Computed values

gaseous AlMe2(nPr) (name: dimethyl(propyl)aluminium) was studied in ωB97M-V without VV10//ωB97X-D3(BJ), where its total dipole moment equals 0.21 D.

gaseous Cu4(C3H5O2)4 (C3H5O2 has SMILES CCC(=O)[O-]) (from the crystal with space group P-1, 2 formula units per primitive cell, an ordered model of a disordered crystal) was studied in rev-vdW-DF2 (remark: the crystal's bond lengths may be wrong, to judge by measurements), where its total dipole moment equals 0.07 D, its average Cu–O bond length equals 1.857 Å, its mean bridged Cu-Cu distance equals 2.632 Å and its mean Cu-Cu bond length equals 2.684 Å.

Within ωB97M-V without VV10//ωB97X-D3(BJ), gaseous ZrCpCl (name: chloro(cyclopentadienyl)zirconium) is found to have a total dipole moment of 3.52 D.

Within PBE0-D3(BJ), gaseous GeCl3(NiPr2) is found to have a permanent dipole moment of 3.33 D, an orbital energy of the HOMO of -7.00 eV, a calculated HOMO-LUMO energy gap of 5.57 eV, a ZPE of 524.8 kJ/mol, a S° at T = 298 K of 526 J/(mol K) and a strongest IR band position (harmonic) of 436 cm^-1.

gaseous Li(OH) (name: hydroxolithium) was studied in ωB97M-V without VV10//ωB97X-D3(BJ), where its total dipole moment equals 4.47 D.

an isolated pair of neutral Mg and Cd atoms (lowest electronic state found, positive if the Cd end is positive) was studied in scalar-relativistic r²SCAN, where its dipole moment function μ(R) at R = 1.8 Å equals 0.29 D, its dipole moment function μ(R) at R = 2 Å equals 0.24 D, its dipole moment function μ(R) at R = 2.2 Å equals 0.17 D, its dipole moment function μ(R) at R = 2.4 Å equals 0.09 D, its dipole moment function μ(R) at R = 2.6 Å equals 0.02 D and its dipole moment function μ(R) at R = 2.8 Å equals -0.05 D.

Within ωB97M-V without VV10//ωB97X-D3(BJ), gaseous SiEt(OMe)3 (name: ethyltrimethoxysilane) is found to have a total dipole moment of 1.11 D.

an isolated neutral V–Co atom pair (sign convention: + for a positive Co end, state: lowest found) was studied in scalar-relativistic r²SCAN, where its dipole moment function μ(R) at R = 1.8 Å equals -1.47 D.

Within PBE0-D3(BJ), gaseous GaF3 is found to have a permanent dipole moment of 0.01 D, an orbital energy of the HOMO of -11.87 eV, a calculated HOMO-LUMO energy gap of 9.35 eV, a ZPE of 16.5 kJ/mol, a S° at T = 298 K of 292 J/(mol K) and a strongest IR band position (harmonic) of 757 cm^-1.

Within ωB97M-V without VV10//ωB97X-D3(BJ), gaseous As(SH) (name: (sulfanyl)arsenic) is found to have a total dipole moment of 0.87 D.

gaseous Ir(CH3C(O)CHC(CH2)O)(CO)2 was studied in ωB97X-D3(BJ), where its permanent dipole moment equals 4.62 D.

Within scalar-relativistic r²SCAN, an isolated pair of neutral Co and Ba atoms (lowest electronic state found, positive if the Ba end is positive) is found to have a dipole moment function μ(R) at R = 1.3 Å of 4.65 D, a dipole moment function μ(R) at R = 1.4 Å of 5.03 D, a dipole moment function μ(R) at R = 1.5 Å of 5.26 D, a dipole moment function μ(R) at R = 1.6 Å of 5.38 D, a dipole moment function μ(R) at R = 1.8 Å of 5.50 D and a dipole moment function μ(R) at R = 2 Å of 4.82 D.

Within PBE0-D3(BJ), gaseous GaH2Et is found to have a permanent dipole moment of 0.79 D, an orbital energy of the HOMO of -7.52 eV, a calculated HOMO-LUMO energy gap of 6.13 eV, a ZPE of 203.1 kJ/mol, a S° at T = 298 K of 313 J/(mol K) and a strongest IR band position (harmonic) of 1953 cm^-1.

Within scalar-relativistic r²SCAN, an isolated neutral B–Tc atom pair (sign convention: + for a positive Tc end, state: lowest found) is found to have a dipole moment function μ(R) at R = 0.4 Å of 1.77 D, a dipole moment function μ(R) at R = 0.45 Å of 2.07 D, a dipole moment function μ(R) at R = 0.5 Å of 2.37 D, a dipole moment function μ(R) at R = 0.6 Å of 2.85 D, a dipole moment function μ(R) at R = 0.7 Å of 3.08 D and a dipole moment function μ(R) at R = 0.8 Å of 3.13 D.

gaseous [Ti(iPr)4]2 was studied in PBE0-D3(BJ), where its permanent dipole moment equals 0.09 D, its orbital energy of the HOMO equals -6.49 eV, its calculated HOMO-LUMO energy gap equals 5.42 eV, its ZPE equals 1931.4 kJ/mol, its S° at T = 298 K equals 1061 J/(mol K) and its strongest IR band position (harmonic) equals 3006 cm^-1.

Within ωB97M-V without VV10//ωB97X-D3(BJ), gaseous InBr3(PMe3) (name: tribromo(trimethylphosphine)indium) is found to have a total dipole moment of 8.20 D.

gaseous Ir(EtCp)(chd) (chd: 1,3-cyclohexadiene) was studied in PBE0-D3(BJ), where its permanent electric dipole moment equals 1.10 D, its E(HOMO) equals -5.66 eV, its calculated HOMO–LUMO energy gap equals 5.46 eV, its zero-point energy equals 699.5 kJ/mol and its standard-state entropy at 298 K equals 473 J/(mol K).

Within rev-vdW-DF2, gaseous Ga(tBu)3 (from the crystal with space group P21/c, 8 formula units per primitive cell, hypothetical packing copied from the Al analogue, an ordered model of a disordered crystal) is found to have a total dipole moment of 0.08 D and an average Ga–C bond length of 2.037 Å.

Within ωB97X-D3(BJ), gaseous InCp is found to have a permanent dipole moment of 0.81 D.

an isolated neutral He–Pb atom pair (sign convention: + for a positive Pb end, state: lowest found) was studied in scalar-relativistic r²SCAN, where its dipole moment function μ(R) at R = 2.4 Å equals -0.27 D and its dipole moment function μ(R) at R = 2.6 Å equals -0.18 D.

Within PBE0-D3(BJ), gaseous Ga(CH2Ph)Cl2 is found to have a permanent dipole moment of 2.88 D, an orbital energy of the HOMO of -7.08 eV, a calculated HOMO-LUMO energy gap of 5.61 eV, a ZPE of 318.4 kJ/mol, a S° at T = 298 K of 441 J/(mol K) and a strongest IR band position (harmonic) of 430 cm^-1.

gaseous TaO(OH)2 (name: dihydroxooxotantalum) was studied in ωB97M-V without VV10//ωB97X-D3(BJ), where its total dipole moment equals 1.87 D.

Within ωB97M-V without VV10//ωB97X-D3(BJ), gaseous Me2S2 (name: dimethyl disulfide) is found to have a total dipole moment of 1.98 D.

an isolated neutral C–Te atom pair (sign convention: + for a positive Te end, state: lowest found) was studied in scalar-relativistic r²SCAN, where its dipole moment function μ(R) at R = 1 Å equals -0.21 D, its dipole moment function μ(R) at R = 1.1 Å equals 2.54 D, its dipole moment function μ(R) at R = 1.2 Å equals 3.26 D, its dipole moment function μ(R) at R = 1.3 Å equals 3.58 D, its dipole moment function μ(R) at R = 1.4 Å equals 3.65 D and its dipole moment function μ(R) at R = 1.5 Å equals 3.57 D.

Within PBE0-D3(BJ), gaseous ZnMe(CH2Ph) is found to have a permanent dipole moment of 1.00 D, an orbital energy of the HOMO of -6.15 eV, a calculated HOMO-LUMO energy gap of 5.70 eV, a ZPE of 402.3 kJ/mol, a S° at T = 298 K of 419 J/(mol K) and a strongest IR band position (harmonic) of 718 cm^-1.

Within ωB97M-V without VV10//ωB97X-D3(BJ), gaseous SnH3(SiMe3) (name: trihydrido(trimethylsilyl)tin) is found to have a total dipole moment of 1.90 D.

Within scalar-relativistic r²SCAN, an isolated neutral S–Sn atom pair (sign convention: + for a positive Sn end, state: lowest found) is found to have a dipole moment function μ(R) at R = 0.6 Å of -1.05 D, a dipole moment function μ(R) at R = 0.7 Å of 3.04 D, a dipole moment function μ(R) at R = 0.8 Å of 3.03 D, a dipole moment function μ(R) at R = 0.9 Å of 2.03 D, a dipole moment function μ(R) at R = 1 Å of 1.16 D and a dipole moment function μ(R) at R = 1.1 Å of 0.49 D.

gaseous Ta(SiH3)F4 was studied in PBE0-D3(BJ), where its permanent dipole moment equals 0.35 D, its orbital energy of the HOMO equals -8.39 eV, its calculated HOMO-LUMO energy gap equals 5.92 eV, its ZPE equals 86.8 kJ/mol, its S° at T = 298 K equals 396 J/(mol K) and its strongest IR band position (harmonic) equals 660 cm^-1.

Within scalar-relativistic r²SCAN, an isolated neutral Ar–Sb atom pair (sign convention: + for a positive Sb end, state: lowest found) is found to have a dipole moment function μ(R) at R = 3.25 Å of -0.53 D, a dipole moment function μ(R) at R = 3.5 Å of -0.32 D and a dipole moment function μ(R) at R = 3.75 Å of -0.18 D.

gaseous YCp2(OtBu) was studied in PBE0-D3(BJ), where its permanent dipole moment equals 0.05 D, its orbital energy of the HOMO equals -6.20 eV, its calculated HOMO-LUMO energy gap equals 4.99 eV, its ZPE equals 767.1 kJ/mol, its S° at T = 298 K equals 573 J/(mol K) and its strongest IR band position (harmonic) equals 792 cm^-1.

gaseous Ti(C2H5)F3 was studied in ωB97X-D3(BJ), where its permanent dipole moment equals 2.00 D.

Within scalar-relativistic r²SCAN, an isolated neutral Cl–Tc atom pair (sign convention: + for a positive Tc end, state: lowest found) is found to have a dipole moment function μ(R) at R = 1.2 Å of -0.37 D, a dipole moment function μ(R) at R = 1.3 Å of 0.86 D, a dipole moment function μ(R) at R = 1.4 Å of 0.91 D, a dipole moment function μ(R) at R = 1.5 Å of 1.06 D, a dipole moment function μ(R) at R = 1.6 Å of 1.25 D and a dipole moment function μ(R) at R = 1.8 Å of 1.85 D.